First-principles data

r2SCAN+rVV10 run on Ba3TaTe5 (space group P-62m) finished: net moment = 0.11 μB/atom